Simulation summary

β-Ga2O3, calcium–vacancy complex (Ca_{Ga}–Vac_{O}), with the O site 3-coordinated by Ga (⟨d⟩ = 1.91 Å) and the Ga site 6-coordinated by O (⟨d⟩ = 2.00 Å), net spin moment 1 μ_B at q = 0, 0 μ_B at q = -1, q = -1 metastable; r²SCAN (remark: one charge is never the lowest (negative U); such barriers missed their lab check, and real ones can be far lower); classical capture barrier from the configuration-coordinate curves (electron capture at charge 0) 0.04 eV; Marcus capture barrier (electron capture at charge 0) 0.05 eV
wurtzite AlN (space group P63mc, #186), iridium-on-aluminum substitution (Ir_{Al}), μ_tot(q = 0) = 2 μB, μ_tot(q = -1) = 3 μB; HISS (remark: such values missed their lab check); emission width at 0 K (electron capture at charge 0) 0.48 eV; emission width at 0 K (hole capture at charge -1) 0.45 eV
clean Cu(111), surface Cu atom (bonded to 9 Cu, and to Cl of the adsorbate; 0.1 Å above the adsorbate-free surface's top heavy atom) beside intact adsorbed CH3Cl, θ = 1.14 nm⁻²; r2SCAN on r2SCAN+rVV10 geometries; Bader charge of Cu (ground state) 0.09 e; Bader charge of Cu (with the core hole, counting its charge) 0.59 e
polar orthorhombic (Pca21) ZrO2 with Y on 3.12% of the cation sites and H on 1.56% of the anion sites, stress-free, one quasi-random Zr31YO63H cell; PBEsol (remark: not checked against measurements); lattice constant a 5.259 Å; lattice constant b 5.057 Å; lattice constant c 5.081 Å
gas-phase reaction Rh(hfac)(CO) + HCl → RhH(hfac)Cl(CO), hfac: hexafluoroacetylacetonate; ωB97X-D3(BJ); transition-state entropy at 298 K and 1 bar (relative to the separated reactants, singlet path, step 1 of 2) -138.2 J/(mol K); zero-point contribution to the transition-state enthalpy (relative to the separated reactants, singlet path, step 1 of 2) 2.4 kJ/mol
clean rutile TiO2 (110) surface, ordered monolayer of the phosphonic acid C12H11O3P (R-PO(OH)2 → RPO3H* + H*, R = biphenyl-4-yl, H* on a surface anion), grafting density 5.23 molecules/nm², 2 per simulation cell; rev-vdW-DF2 (remark: not checked against measurements; sensitive to the slab's thickness; not every molecule is bonded to the surface; protons moved, so the layer isn't quite the equation's product); reaction energy per molecule (from the uncoated surface and the gas, negative if favourable) -2.32 eV; reaction energy per area (from the uncoated surface and the gas, negative if favourable) -12.1 eV/nm²
Co (space group P63/mmc, #194), freestanding 2.38 nm (0001) film, 12-layer slab; PBEsol (remark: this method missed its lab check on elements' work functions); work function 5.13 eV
(100)-oriented Si0.5Ge0.5 in the 2×1 dimer reconstruction with one chemisorbed H at every dimer atom, C atom (in C6H18N3Ti; bonded to 3 H and N; one of 6 alike) of the adsorbed product of the step Si-H* + Ti(NMe2)4 → Si-Ti(NMe2)3* + HNMe2, θ = 0.82 nm⁻²; PBEsol ΔSCF on r2SCAN+rVV10 geometries (remark: its lab check passed, but had no case like this; one random arrangement of the alloy; the product may have lower forms); core-level C 1s binding energy (from the vacuum level of the adsorbate-free surface, calibrated to one measured line) 290.21 eV
the reaction SiH2I2* → SiH2I* + I* on Si-terminated CoSi2(111) precovered with 1.8 PF3 per nm², 1.12 nm² cell; rev-vdW-DF2 (remark: this method missed its lab check on clean surfaces' barriers; any barrier to entering the layer is left out); energy of the transition state relative to the gas-phase reactant -0.10 eV
rocksalt TiN (space group Fm-3m, #225), migration of the Mn_{Ti}–Vac_{Ti} pair, path: the lowest for long-range travel; RPBE (remark: not checked against measurements); migration barrier 2.94 eV
an extra Zn atom in amorphous Mo2C, relaxed from the largest voids, mean over sites; PBEsol on r2SCAN geometries (remark: not checked against measurements; a learned potential made the glass); solution energy (against bulk Zn) 1.53 eV
gaseous Ti(OtBu)4, name: tetrakis(tert-butoxo)titanium; G0W0@ωB97X-D3(BJ)//ωB97X-D3(BJ) (remark: not checked against measurements); binding energy of occupied level 19 (counted from the highest, with levels of like energy grouped) 29.6 eV
HfZrO4 (space group Pc, #7), scandium–yttrium complex (Sc_{Hf}–Y_{Zr}), ordered phase of the alloy, minimum-energy defect configuration at each q; HSE06 (remark: the pair may not be bound; not checked against measurements); relaxation volume (charge -2, Fermi level at the valence band top) 7.9 Å³; relaxation volume (charge -2, Fermi level at the conduction band bottom) 4.4 Å³; slope of the formation energy with tensile biaxial strain in the (001) plane (charge -2, Fermi level at the valence band top) -125 meV/%; slope of the formation energy with tensile strain under uniaxial stress along [100] (charge -2, Fermi level at the valence band top) 13 meV/%
a-In–Ga–Zn–O with cation ratio In:Ga:Zn = 4:1:1, O atom (neighbours Ga at 1.90 Å (which has 5 O), Zn at 2.05 Å (4 O), Zn at 2.06 Å (4 O), In at 2.16 Å (7 O)), quenched structure 6, no defects, broadening of 1 eV, energy axis shifted so the ZnO peak matches experiment; r2SCAN with half a core hole (remark: such values missed their lab check; a learned potential made the glass); peak energy of the O K-edge absorption (5th of 5 peaks) 544.4 eV
amorphous In-Zn oxide (In:Zn = 1:1), O atom (bonded to 2 In and 3 Zn; to 2 In and 2 Zn without the defect; 3.15 Å from the defect) at an O vacancy (charge +2; the missing O was bonded to 2 In and 2 Zn; nearest metals In at 2.1 Å, In at 2.2 Å, Zn at 2.4 Å, Zn at 2.7 Å and Zn at 3.3 Å); LAK on r2SCAN geometries (remark: such values missed their lab check; a learned potential made the glass); quadrupole coupling C_Q of ¹⁷O 3.53 MHz
MgCl2(10-14) facet, reaction Mg* + 2 Cl* + 2 Htfac(g) → Mg vacancy + Mg(tfac)2(g) + 2 HCl(g) (tfac = trifluoroacetylacetonate) at a top Mg atom (originally bonded to 5 Cl), periodic surface cell, 1.56 nm² in area; ωB97M-V//r2SCAN+rVV10 (remark: r2SCAN+rVV10 missed its lab check on which materials etch); overall reaction energy per atom removed 2.06 eV